Within DFT (r2SCAN), NaCd(CO3)2 (C2/c, no. 15) is found to have a ΔH_f of -1.45 eV/atom.